- FeNi2Pt [P4/mmm]: r²SCAN per-atom electron population of the occupied Fe(3d) states 6.5, DOS-weighted average of E − E_F over occupied Fe 3d states -3.93 eV, per-atom electron population of the occupied Ni(3d) states 8.8, DOS-weighted average of E − E_F over occupied Ni 3d states -2.31 eV, per-atom electron population of the occupied Pt(5d) states 9.1, DOS-weighted average of E − E_F over occupied Pt 5d states -4.16 eV
- Sc4ZnGa [C2/m]: r²SCAN average Bader volume of Sc 15.8 Å^3, average Bader volume of Zn 27.1 Å^3, average Bader volume of Ga 29.5 Å^3
- Mn3Pt [Pmmn]: r²SCAN average Bader volume of Mn 12.1 Å^3, average Bader volume of Pt 22.2 Å^3
- V4ZnAl [P4/mmm]: r²SCAN first-neighbor distance r(V–V) 2.56 Å, V–Zn nearest-neighbor distance 2.64 Å, V–Al nearest-neighbor distance 2.70 Å
- Hf2Rh4Pt2B [I4/mmm]: r²SCAN dip position in the reflection spectrum 580 nm, reflectance at the dip 49 %
- KMnOsO6 [P312]: r²SCAN heat of formation -1.54 eV atom⁻¹
- BaPt5Sn3 [Cmcm]: r²SCAN imaginary dielectric function ε_2 (interband only) at 0.5 eV 70, imaginary dielectric function ε_2 (interband only) at 0.75 eV 52, imaginary dielectric function ε_2 (interband only) at 1 eV 35, imaginary dielectric function ε_2 (interband only) at 1.25 eV 27, imaginary dielectric function ε_2 (interband only) at 1.5 eV 23, imaginary dielectric function ε_2 (interband only) at 2 eV 16
- Sr2Ti6O11N2 [Cm]: r²SCAN shifted to the HSE06 gap n_∞ 2.28, ε_∞ 5.18, n(589 nm) 2.38, birefringence Δn at long wavelengths 0.123, Δn(589 nm) 0.150, ν_d 16
- K2MoO2S2 [C2/c]: r²SCAN with spin–orbit coupling valence-band spin splitting 0.00 meV, valence-band spin-splitting coefficient α 0.00 eV Å, CB spin splitting 0.00 meV, k-linear conduction-band spin-splitting coefficient 0.00 eV Å
- BiSe2 [C2/m]: r²SCAN+rVV10 hole effective mass along the b axis 0.18 m₀, hole eff. mass (a direction) 0.23 m₀, hole effective mass perpendicular to the ab plane 2.3 m₀
- LaMgZn2Ge2 [P-3m1]: r²SCAN stiffness matrix element C11 107 GPa, stiffness matrix element C12 64.3 GPa, stiffness matrix element C13 52.4 GPa, stiffness matrix element C33 107 GPa, stiffness matrix element C44 52.7 GPa, stiffness matrix element C14 18.9 GPa
- GaCr3VTe8 [R3m]: r²SCAN+rVV10 magnitude of the spin contribution to the chromium magnetic moment in the presence of SOC 3.08 Bohr magnetons, magnitude of the spin contribution to the vanadium magnetic moment in the presence of SOC 2.00 Bohr magnetons, magnitude of the spin contribution to the tellurium magnetic moment in the presence of SOC 0.17 Bohr magnetons, total spin magnetic moment with spin-orbit coupling 10.16 μB per formula unit